Simulation summary

Crystal	Case	Theory	Electron affinity [eV]	lab value
alpha-V$_{2}$O$_{5}$(100)	5.3 Å thick film	PBEsol	5.8	V2O5 (Pmmn): electron affinity = 6.46 eV